Calculated properties

amorphous InGaZnO₄ quenched at 270 K/ps, O atom (bonded to 1 In, 1 Ga and 1 Zn at 1.92 to 2.08 Å), quenched structure 2, no defects
functional: r2SCAN
remark: such values missed their lab check; a learned potential made the glass
quadrupole coupling C_Q of ¹⁷O: -4.42 MHz
field-gradient asymmetry η: 0.66